## Co-Al compound Co5Al2 [R-3m]
PBEsol results
magnetic moment per atom: 0.89 Bohr magnetons per atom